Simulation summary

When Mn_B in zinc-blende boron nitride (charge +2, spin 1, about Td symmetry, nucleus: B with 4 N at 1.56 to 1.58 Å, 4.44 Å from the atom with the most spin, mean of 12 alike) is calculated with r2SCAN on HSE06 geometries, the boron-11 quadrupole coupling constant (QCC) is 0.31 MHz and the Voronoi spin population of the atom is 0.000 electrons.